Calculations on interstitial H near Si$_3$N$_4$-covered polar faces of GaN (5.0 Å into the amorphous Si3N4 from interface 1, the Ga face, (0001), of GaN against Si3N4, bonded to 1 N at charge +1, bonded to 1 Si at charge -1) with HISS (remark: one site in one model; its depth differs with its charge; the same calculation in HSE06 missed its lab check) yield a +1/-1 CTL relative to the GaN VBM of 3.51 eV. Calculations on (V_O + H) near the interface of GaN(0001) with overlying Al$_2$O$_3$ (4.8 Å into the amorphous Al2O3 from interface 1, the Ga face, (0001), of GaN against Al2O3) with DFT-HSE06 (remark: one site in one model; one charge is only metastable; the glass itself may hold the carrier; this method missed its lab check) yield a +1/0 CTL relative to the GaN VBM of 3.89 eV. With DFT-r2SCAN, we obtain for a Ga dangling bond with three N back-bonds plus an added O atom near the interface between SiO$_2$ and the polar faces of GaN (0.7 Å into the GaN from interface 1, the Ga face, (0001), of GaN against SiO2) (remark: one site in one model; a lower structure may be missing; the passivant also bonds to other atoms; the same calculation in HSE06 missed its lab check) a +1/0 CTL relative to the GaN VBM of 0.14 eV and a 0/-1 CTL relative to the GaN VBM of 0.52 eV. Calculations on an N vacancy near the interface of HfO2 on GaN(0001) (0.9 Å into the GaN from interface 2, the N face, (000-1), of GaN against HfO2, at a site bonded to 3 Ga + 1 Hf) with DFT-r2SCAN (remark: one site in one model; one charge is only metastable; the defect moves or rebonds away from this site; includes a wider rearrangement of the stack; the same calculation in HSE06 missed its lab check) yield a +3/+2 CTL relative to the GaN VBM of 2.44 eV and a +2/+1 CTL relative to the GaN VBM of 2.40 eV. Calculations on Ga-vacancy defect near the interface of a pseudomorphically strained Al$_{0.5}$Ga$_{0.5}$N epilayer on GaN(0001) (3.6 Å into the GaN from interface 1, the Ga face, (0001), of GaN against Al0.5Ga0.5N, at a site bonded to 4 N) with DFT-r2SCAN (remark: one site in one model; one charge is only metastable; the defect moves or rebonds away from this site; a broken-symmetry spin state; the same calculation in HSE06 missed its lab check) yield a +2/+1 CTL relative to the GaN VBM of -0.05 eV. With DFT-r2SCAN, we obtain for Ga-vacancy defect near the interface of a pseudomorphically strained Al$_{0.25}$Ga$_{0.75}$N epilayer on GaN(0001) (4.2 Å into the GaN from interface 2, the N face, (000-1), of GaN against Al0.25Ga0.75N, at a site bonded to 4 N) (remark: one site in one model; the same calculation in HSE06 missed its lab check) a 0/-1 CTL relative to the GaN VBM of 0.95 eV, a -1/-2 CTL relative to the GaN VBM of 1.34 eV and a -2/-3 CTL relative to the GaN VBM of 1.76 eV.